First-principles data

We ran rVV10 on H2InF5 (P1) and found that its heat of formation is -2.03 eV per atom.